Calculated properties

With HSE, we obtain for a defect pair of arsenic on the silicon site and a vacancy on the oxygen sublattice in α-quartz SiO2 [P3221] (M_tot = 1 μ_B at q = +2, M_tot = 0 μ_B at q = +1, metastable state at q = +1) (remark: it has rearranged away from the named sites; an unsure charge correction; such values missed their lab check) a relaxation energy in charge state +2, from the equilibrium geometry of charge state +1 of 1.17 eV, a Huang–Rhys factor for lattice relaxation after the charge-state change +1 → +2, evaluated in charge state +2 of 29, an effective phonon energy ħΩ in charge state +2, along the +2/+1 configuration coordinate of 32 meV, a relaxation energy in charge state +1, from the equilibrium geometry of charge state +2 of 1.35 eV, a Huang–Rhys factor for lattice relaxation after the charge-state change +2 → +1, evaluated in charge state +1 of 32 and an effective phonon energy ħΩ in charge state +1, along the +2/+1 configuration coordinate of 35 meV. Calculations on germanium on the nitrogen site in beta-Si3N4 (N site surrounded by 3 Si atoms averaging 1.73 Å away, m_tot(q = +2) = 1 μB, m_tot(q = +1) = 0 μB) with DD-r2SCAN (remark: one charge is never the lowest (negative U); such values missed their lab check) yield a relaxation energy in charge state +2, from the equilibrium geometry of charge state +1 of 0.79 eV, a Huang–Rhys factor for lattice relaxation after the charge-state change +1 → +2, evaluated in charge state +2 of 13, an effective phonon energy ħΩ in charge state +2, along the +2/+1 configuration coordinate of 53 meV, a relaxation energy in charge state +1, from the equilibrium geometry of charge state +2 of 0.96 eV, a Huang–Rhys factor for lattice relaxation after the charge-state change +2 → +1, evaluated in charge state +1 of 14 and an effective phonon energy ħΩ in charge state +1, along the +2/+1 configuration coordinate of 63 meV. With HSE, we obtain for ruthenium on the hafnium site in monoclinic HfO2 [P21/c] (M_tot = 1 μ_B at q = -3, M_tot = 0 μ_B at q = -4, metastable state at q = -3) (remark: one charge is never the lowest (negative U); a lower electronic state was found; such values missed their lab check) a relaxation energy in charge state -3, from the equilibrium geometry of charge state -4 of 1.69 eV and a relaxation energy in charge state -4, from the equilibrium geometry of charge state -3 of 1.82 eV. Calculations on an iridium interstitial in alpha-Al2O3 [R-3c] (N↑ − N↓ equivalent to 1 μB at q = +2 and 0 μB at q = +1) with HISS (remark: such values missed their lab check) yield a relaxation energy in charge state +2, from the equilibrium geometry of charge state +1 of 2.06 eV, a Huang–Rhys factor for lattice relaxation after the charge-state change +1 → +2, evaluated in charge state +2 of 69, an effective phonon energy ħΩ in charge state +2, along the +2/+1 configuration coordinate of 26 meV, a relaxation energy in charge state +1, from the equilibrium geometry of charge state +2 of 2.04 eV, a Huang–Rhys factor for lattice relaxation after the charge-state change +2 → +1, evaluated in charge state +1 of 61 and an effective phonon energy ħΩ in charge state +1, along the +2/+1 configuration coordinate of 29 meV. Calculations on a defect pair of antimony on a lattice site and a chlorine interstitial in Si (M_tot = 1 μ_B at q = +1, M_tot = 0 μ_B at q = 0, metastable state at q = +1) with r²SCAN (remark: it has rearranged away from the named sites; one charge is never the lowest (negative U); the pair isn't bound at some charges; such values missed their lab check) yield a relaxation energy in charge state +1, from the equilibrium geometry of charge state 0 of 0.14 eV, a Huang–Rhys factor for lattice relaxation after the charge-state change 0 → +1, evaluated in charge state +1 of 13, an effective phonon energy ħΩ in charge state +1, along the +1/0 configuration coordinate of 11 meV, a relaxation energy in charge state 0, from the equilibrium geometry of charge state +1 of 0.13 eV, a Huang–Rhys factor for lattice relaxation after the charge-state change +1 → 0, evaluated in charge state 0 of 12 and an effective phonon energy ħΩ in charge state 0, along the +1/0 configuration coordinate of 11 meV. Calculations on a ruthenium interstitial in GaN (M_tot = 1 μ_B at q = +1, M_tot = 0 μ_B at q = 0, metastable state at q = 0) with HISS (remark: one charge is never the lowest (negative U); a lower electronic state was found; such values missed their lab check) yield a relaxation energy in charge state +1, from the equilibrium geometry of charge state 0 of 1.38 eV, a Huang–Rhys factor for lattice relaxation after the charge-state change 0 → +1, evaluated in charge state +1 of 62, an effective phonon energy ħΩ in charge state +1, along the +1/0 configuration coordinate of 20 meV, a relaxation energy in charge state 0, from the equilibrium geometry of charge state +1 of 1.23 eV, a Huang–Rhys factor for lattice relaxation after the charge-state change +1 → 0, evaluated in charge state 0 of 58 and an effective phonon energy ħΩ in charge state 0, along the +1/0 configuration coordinate of 19 meV.